According to r²SCAN, Ni₂OTa₄ (Fd3̄m) has a mass that the first step takes up as Mg of 1.0 %.
According to r²SCAN+rVV10 with HSE06 band edges, AlN (112̄0) on a ZnGeN₂ (010) substrate has a valence offset (film less substrate) of -0.832 eV and a conduction offset (film less substrate) of 1.55 eV.
At the r²SCAN+rVV10 level, P-6m2 WN(10-10) on Fm-3m Li2Te(110), fit 3 shows a shortest distance across of 2.20 Å and an interface dipole of 0.606 eV.
According to r²SCAN+rVV10 with HSE06 band edges, a SiH/PbI₂ van der Waals heterostructure (remark: this method failed a lab check: barrier for holes) has a hole barrier from the lower sheet into the upper of -1.23 eV.